According to r²SCAN, an O atom (bonded to 4 Zn; 3.05 Å from the defect) at an O vacancy holding one H (charge +1; as H on metal; the missing O was bonded to 1 Ga and 3 Zn; nearest metals Zn at 1.9 Å, Ga at 2.0 Å, Zn at 2.0 Å, Zn at 2.4 Å and Zn at 3.1 Å) in Ga-Zn-O in the amorphous phase (Ga:Zn at. ratio 1:5) (remark: not checked against measurements; a learned potential made the glass; without the cell's charged background, about 0.2 eV higher per unit of positive charge; with the core hole its sign may differ) has a ΔE$_B$(O 1s, initial state) with respect to the pristine-film O average of 0.67 eV and a ΔE$_B$(O 1s, initial state) with respect to the same site in the defect-free cell of 0.13 eV.

According to LAK ΔSCF on r2SCAN geometries, an O atom (neighbours Ga at 1.84 Å (which has 4 O), Ga at 1.86 Å (4 O), Zn at 2.13 Å (4 O), In at 2.62 Å (6 O)) in amorphous In-Ga-Zn-O (In:Ga:Zn = 3:2:1) (melt-quench model no. 3, without defects) (remark: not checked against measurements; a learned potential made the glass) has an O 1s core-level shift (CLS) from the mean O binding energy in the pristine film of 0.52 eV.

At the LDA + Kubo-Greenwood on PBEsol geometries level, randomly distributed substitutional Cl on Ni sites in nickel monoaluminide (#221) (11.8 defects per 100 lattice sites, i.e. 24% of the Ni sublattice, static lattice, directionally averaged) (remark: the lattice partly rebuilt itself on relaxing; a cell changed shape, which a film might not allow) shows an electrical resistivity in the T → 0 limit of 179 μΩ cm and a concentration-normalised residual resistivity of the defects of 15 μΩ cm per % of sites.

According to HSE, N on O's site next to interstitial Li in wurtzite ZnO (P63mc) (in its lowest form at each charge) (remark: not checked against measurements) has an ε(+1/0) − E$_{VBM}$ at ΔV/V = -1.5% (hydrostatic) of 0.812 eV, an ε(+1/0) − E$_{VBM}$ at ΔV/V = +1.5% (hydrostatic) of 0.859 eV, a defect level E(+1/0) − E$_v$, (001) biaxial strain of -2% of 0.787 eV, a defect level E(+1/0) − E$_v$, (001) biaxial strain of +2% of 0.972 eV, an ε(+1/0) − E$_{VBM}$ for the lowest-energy orientation under [100] uniaxial stress at -1% strain of 0.796 eV and an ε(+1/0) − E$_{VBM}$ for the lowest-energy orientation under [100] uniaxial stress at +1% strain of 0.836 eV.

According to transition-state theory on RPBE with r2SCAN+rVV10's prefactor, an Re monomer at a B step, the kind with triangular microfacets, on Re(0001) (remark: the same calculation in r2SCAN+rVV10 missed its lab check on barriers) has a rate constant k(25 °C) per path for descent of the step by hopping of 4.5e-09 s⁻¹, a rate constant k(100 °C) per path for descent of the step by hopping of 7e-05 s⁻¹, a rate constant k(250 °C) per path for descent of the step by hopping of 4.2 s⁻¹ and a rate constant k(400 °C) per path for descent of the step by hopping of 1800 s⁻¹.

According to HSE06 on r2SCAN geometries, an In atom (bonded to 4 O; to 5 O without the defect; 2.39 Å from the defect) at an O vacancy (charge +2; the missing O was bonded to 3 In and 1 Zn; nearest metals Zn at 2.1 Å, In at 2.2 Å, In at 2.4 Å, In at 2.6 Å and In at 3.5 Å) in amorphous In-Ga-Zn-O (In:Ga:Zn = 2:1:3) (remark: such values missed their lab check, which had only other elements; a learned potential made the glass; includes a lasting rearrangement of the glass) has a ¹¹⁵In C_Q of 226 MHz.

At the HSE level, C on O's site next to interstitial Na in alpha-quartz SiO2 (P3221) (charge 0, spin 1/2, about C1 symmetry, nucleus: O with 2 Si at 1.61 to 1.62 Å, 2.79 Å from the atom with the most spin) shows a principal component of A(¹⁷O) with the smallest absolute value of 0.86 MHz, an oxygen-17 hyperfine interaction tensor eigenvalue with the middle absolute value of 0.91 MHz, an oxygen-17 hyperfine interaction tensor eigenvalue farthest from zero of -13.9 MHz and a core-polarization contribution to the ¹⁷O isotropic hyperfine coupling constant of 3.87 MHz.

According to HSE, tin replacing zinc in MgZn$_3$Se$_4$ (#215) (ordered alloy) has a d$_{NN}$(Sn–Se) at q = +2 of 2.55 Å, a Sn dopant offset from the lattice site at q = +2 of 0.00 Å, a d$_{NN}$(Sn–Se) at q = +1 of 2.67 Å, a Sn dopant offset from the lattice site at q = +1 of 0.01 Å, a d$_{NN}$(Sn–Se) at q = 0 of 2.81 Å and a Sn dopant offset from the lattice site at q = 0 of 0.04 Å.

At the HSE level, scandium replacing aluminum in InAlP$_2$ (#115) (using elemental reference phases for the atomic chemical potentials) (remark: a hybrid suits this metal reservoir poorly; not checked against measurements) shows a midgap formation energy of -0.62 eV, an equilibrium charge state for a mid-gap Fermi level of 0.00 e and a defect formation energy of the 0 charge state for E$_F$ at the valence band edge of -0.62 eV.

At the rev-vdW-DF2 level, the reaction HCOOH* → HCO* + OH* on Ir(211) precovered with 1.6 (EtCp) per nm² (1.82 nm² cell) (remark: this method missed its lab check on clean surfaces' barriers; any barrier to entering the layer is left out) shows an apparent activation energy relative to the gas-phase reactant of -0.53 eV.

At the r2SCAN on r2SCAN+rVV10 geometries level, a Cl atom (bonded to Ti, and to Hf of the surface; one of 2 alike) of intact adsorbed TiCl4 on monoclinic HfO$_2$ with a fluorinated (001) face carrying bridging fluorine at an areal density of 7.6 nm⁻² (adsorbate coverage of 0.95 per nm²) (remark: one of several forms of this termination; the surface is metastable, as it has a lower form) shows a net Bader charge of the chlorine atom in the ground state of -0.60 e, a q$_{Bader}$(Cl) with the core hole (hole charge included) of 0.05 e and a Bader electrons gained by the adsorbate upon core-hole creation (overestimates the charge transfer) of 0.18.

According to transition-state theory on rev-vdW-DF2//r2SCAN+rVV10, the reaction CH3* + H* → CH2* + H2(g) (elimination from an adsorbed fragment; the group's H leaves with the other site's H, and its C atom bonds to that site) at two bonded surface atoms (In-CH3 and N-H) on otherwise clean InN(10-10) (1.61 nm² cell) (remark: not checked against measurements; other bonds change too) has a decadic logarithm of the kinetic constant for passing over the barrier, k in s⁻¹, at 400 °C of -9.1, a decadic logarithm of the kinetic constant for passing over the barrier, k in s⁻¹, at 550 °C of -4.9 and a decadic logarithm of the kinetic constant for passing over the barrier, k in s⁻¹, at 700 °C of -2.0.

According to r²SCAN, a single F atom inserted into amorphous Ta$_{36}$Si$_{14}$N$_{50}$ (in one cell, at the most stable site, with nearby atoms Ta 2.14, Ta 2.21, N 2.57 Å away) (remark: a most stable site has a host atom moved to another place, and a lower one may have been missed; a learned potential made the glass) has an ω$_{min}$ of the three F vibrational modes in the frozen-host approximation of 237 cm-1, a second-highest of the three vibrational frequencies of F in the frozen host of 289 cm-1 and a vibration frequency of the stiffest of the three fluorine modes in a static host of 364 cm-1.

According to LAK on r2SCAN geometries, an O atom (bonded to 1 In and 2 Ga; to 1 In, 2 Ga and 1 Zn without the defect; 2.00 Å from the defect) at an O vacancy (charge +2; the missing O was bonded to 1 In and 2 Ga; nearest metals Ga at 2.1 Å, Ga at 2.3 Å, In at 3.2 Å, In at 3.4 Å and Ga at 3.5 Å) in amorphous In-Ga-Zn-O (In:Ga:Zn = 1:2:1) (remark: such values missed their lab check; a learned potential made the glass; the structure isn't a minimum in HSE06; includes a lasting rearrangement of the glass) has a C_Q(¹⁷O) of -3.64 MHz.

According to r²SCAN, interstitial H near the interface of Al2SiO5 on GaN(0001) (2.8 Å into the amorphous Al2SiO5 from interface 2, the N face, (000-1), of GaN against Al2SiO5, bonded to 1 O at charge +1, bonded to 1 Al at charge -1) (remark: one site in one model; its depth differs with its charge; the same calculation in HSE06 missed its lab check) has an effective electron correlation energy, U_eff, of the defect in charge state 0 of -3.85 eV.

At the RPBE//r2SCAN+rVV10 level, the reaction Zr(py)* + 4 F* → Zr vacancy + ZrF4(py)(g) (py = pyridine) at a top Zr atom (originally bonded to 6 F) on amorphous form of ZrF$_4$ (1.39 nm² slab cell) (remark: not checked against measurements; one site of one small amorphous model) shows an E$_{des}$ of the etch product of 1.11 eV.

According to binary-encounter-Bethe (BEB) theory on Hartree-Fock orbitals with an ωB97M-V threshold, gaseous PF2Cl (name: chlorodifluorophosphine) (remark: this method missed its lab check) has a peak value of the total electron ionisation cross-section Q$_{ion}$ of 7.23 Å².

According to rev-vdW-DF2, an ordered monolayer of the carboxylic acid C5H10O2 (R-COOH → RCOO* + H*, R = butyl, H* on a surface anion) on bare AlN(10-10) (4.32 molecules per nm², 2 per cell) (remark: this kind of calculation missed its lab check; such tilts were far too large) has a tail tilt ⟨θ⟩ from the surface normal of 31.5 deg.

According to ωB97X-D3(BJ), an intermediate minimum on the potential energy surface for the gas-phase ligand exchange TaCl$_5$ + Ga(CH$_3$)$_3$ → Ta(CH$_3$)Cl$_4$ + Ga(CH$_3$)$_2$Cl (on the singlet surface, new bonds made with the old ones still present) has a S − ΣS(free reactants) at 298 K, 1 bar of -186.2 J/(mol K), an internuclear distance R(Ta–H) of the additional bond between the two reactant fragments of 2.26 Å, a Mayer bond index of the additional Ta–H bond joining the two reactants of 0.13 and a Hirshfeld charge of the first reactant fragment of -0.05 e.

According to GGA-PBEsol, AlN (wurtzite), Be content 12.5% and Zr content 12.5% of cation sites (0 GPa, one Al$_{36}$Be$_6$Zr$_6$N$_{48}$ quasirandom supercell, spatially uniform +P to −P switching through P6_3/mmc) (remark: not checked against measurements) has an activation barrier for ferroelectric switching of 139.0 meV per formula unit, a reaction energy of polarization switching, E$_{final}$ − E$_{initial}$, without dopant rearrangement of -2.5 meV per formula unit and a c-axis spontaneous polarization, half the polarization change on switching of 119.8 μC cm⁻².

At the DD-r2SCAN level, a vacancy of Ge next to interstitial Li in diamond-cubic Ge (Fd-3m) (net spin 1 μB at charge -2 and 0 μB at charge -3) (remark: from an extrapolated curve; such barriers missed their lab check, and real ones can be far lower) shows a classical barrier for electron capture at charge state -2 (configuration-coordinate diagram) of 0.00 eV.

At the ωB97M-V//ωB97X-D3(BJ) level, the gas-phase ion-pair formation e⁻ + LaCl3(py) → LaCl2(py)⁺ (rearranged) + Cl⁻ + e⁻ (py: pyridine) (remark: not checked against measurements) shows a thermochemical onset at 0 K of 6.85 eV.

According to r2SCAN on HSE06 geometries, lithium replacing gallium next to hafnium replacing gallium in beta-gallium oxide (charge 0, spin 1/2, on the Ga site with 6 O at a mean 2.00 Å and the Ga site with 6 O at a mean 2.00 Å, about C1 symmetry, nucleus: Li with 6 O at 1.98 to 2.15 Å, part of the defect, 2.13 Å from the atom with the most spin) has an isotropic HFCC of ⁷Li of -1.82 MHz, a dipolar HFCC A$_{dip}$ of ⁷Li (A∥ = A$_{iso}$ + 2A_dip) of 2.13 MHz, a ⁷Li quadrupole coupling constant (QCC) of 0.14 MHz and a net unpaired spin inside the atomic Voronoi polyhedron of -0.002 electrons.

According to r2SCAN on HSE06 geometries, lithium replacing gallium next to iron replacing gallium in gallium nitride (charge 0, spin 5/2, about C1 symmetry, nucleus: Ga with 4 N at 1.93 to 1.96 Å, 3.2 Å from the atom with the most spin) (remark: the ground state is unsure; may be spin-contaminated) has a ⁶⁹Ga quadrupolar coupling constant C$_Q$ of 10.1 MHz and a net unpaired spin inside the atomic Voronoi polyhedron of 0.020 electrons.

According to G0W0@ωB97X-D3(BJ)//ωB97X-D3(BJ), gaseous BF2(NH3) (name: amminedifluoroboron) (remark: not checked against measurements) has an IE of occupied level 13, numbered from the top with degenerate levels merged of 36.8 eV.

At the optB88-vdW//rev-vdW-DF2 level, the reaction Si3H8* → SiH3SiH2SiH2* + H* on Si-terminated CoSi2(111) precovered with 3.6 CO per nm² (1.12 nm² cell) (remark: the same calculation in rev-vdW-DF2 missed its lab check on clean surfaces' barriers; the clean surface's value is doubtful; it binds differently on the clean surface) shows a coverage-induced shift of the transition-state energy from its clean-surface value, both relative to the gas phase of 0.31 eV.

At the PBE0-D3(BJ)/SMD//B3LYP-D4 level, Si–O bond cleavage in Si(OH)$_2$F-OSiH$_3$ (a cluster model of SiO$_2$) by F⁻ in aqueous solution (associative pathway, 4 additional explicit waters, etchant concentration 1 mol/L) (remark: this method missed its lab check) shows a complexation free energy at 25 °C (reactant complex minus separated reactants) of -8.3 kJ mol⁻¹, a Gibbs free energy of the first transition state (Si-F bond formation) relative to the separated reactants at 25 °C of 19.9 kJ mol⁻¹, a ΔG of the adduct intermediate with respect to the separate reactants at 25 °C of 1.2 kJ mol⁻¹, a G$_{rel}$(TS2) at 25 °C (Si–O bond rupture, isolated reactants = 0) of 56.5 kJ mol⁻¹ and a relative Gibbs energy of the post-reaction complex (25 °C, separated reactants as zero) of 15.5 kJ mol⁻¹.

According to HSE06 ΔSCF on r2SCAN+rVV10 geometries, a Hf atom (bonded to 4 Cl, and to 2 Ge of the surface) of intact adsorbed HfCl4 on bare Si$_{0.5}$Ge$_{0.5}$(100) in the p(2×2) buckled-dimer reconstruction (adsorbate coverage of 0.82 per nm²) (remark: its lab check passed, but had no case like this; one random arrangement of the alloy; its calibration, in a metal, may not carry over; less sure, as electrons probably drifted into a level that the hole pulls down; less sure for a transition metal in a compound) has an E$_B$(Hf 4f7/2) (adsorbate-free surface E$_{vac}$ = 0, calibrated to one experimental line) of 22.11 eV.

At the r2SCAN with HSE06 band edges level, gold replacing niobium in B-niobium pentoxide (remark: spin-orbit coupling matters here, and is left out; less sure for a partly filled d or f shell; a charge may not be stable; the host's gap is unsure) shows an ε(3-/2-) − E$_v$ of 3.06 eV, an E$_c$ − ε(3-/2-) of 1.00 eV, an ε(4-/3-) − E$_v$ of 3.23 eV and an E$_c$ − ε(4-/3-) of 0.83 eV.

According to RPBE on r2SCAN geometries, the recoil ejection of F from the surface of initially bare Al(111), then modified (added F: 7.3 per nm²) (kick along the outward normal to the F atom, which has 1 F-Al bond to the surface and is outermost, 0.83 nm² cell at 0 K) (remark: the same calculation in r2SCAN missed its lab check on differences between elements' cohesive energies) has an E$_{removal}$ (neutral F to infinite separation, unrelaxed) of 6.73 eV.

At the rev-vdW-DF2 level, an atom of iodine bound to the silicon-terminated (10$\bar{1}$2) face of TaSi$_2$ already covered with 15.7 fluorine atoms per square nanometer (slab cell with a surface area of 1.53 nm²) (remark: the surface itself rearranges; the layer rearranges into a lower form than its reference; the layer has a lower arrangement that the search missed; the search may have missed a lower arrangement of the layer; may include a further rebuilding of the surface) shows a shortest interfacial I–Si bond, adsorbate I to surface Si of 2.45 Å.

At the B3LYP-D4/C-PCM level, the second transition state in the aqueous cleavage of the Si-O bond of SiF3-OGa(OH)2(H2O) (a cluster model of a silicate of Ga) by HF with H3O⁺ (3 further explicit waters, etchant at 1 mol/L, its parts already together, associative path; at this point: 2 H transfers) shows a d(Si–O) for the bond to the leaving group of 1.646 Å and a modulus of the imaginary frequency ω$_i$ of 497 cm-1.